{"formula": "(10-11)-oriented hexagonal ErIr3B2 surface", "sg": "P6/mmm", "xc": "r²SCAN", "electron work function [eV]": 4.32}